{"formula": "foordite (tin niobate)", "xc": "DFT-LDA", "ΔHf [eV atom⁻¹]": -2.7}